| compound | system | method | remark | result |
|---|---|---|---|---|
| tmm adsorbed on Cu(111) | tmm: trimethylenemethane | RPBE//rev-vdW-DF2 | the same calculation in rev-vdW-DF2 missed its lab check | formation energy referenced to gas-phase CH<sub>4</sub> and H<sub>2</sub> 5.54 eV |
| interstitially incorporated N<sub>2</sub> molecule in amorphous-phase Ga<sub>2</sub>O<sub>3</sub> | at a site beside a void where it rests at charge 0 as an N2 molecule, with N bonded to no metal, and N bonded to no metal, Fermi level at the conduction band minimum, against N2 gas | HISS | a learned potential made the glass; not checked against measurements; without dispersion; one site in one model | formation energy in charge state 0 0.15 eV |